## Fe$_3$Co$_2$Ni$_3$ in #99, Mn on the Fe site ($\mathrm{Mn_{Fe}}$) (site 1 of 3), dopant: Mn, 8.33%
DFT (PBEsol) results
remark: doubtful
density of states within about 0.4 eV of the Fermi level: 1.212 states/eV per atom
spin polarisation near the Fermi level: -32.13 %
net spin moment of the cell: 41.4 μB
largest spin moment on one atom: 2.641 μB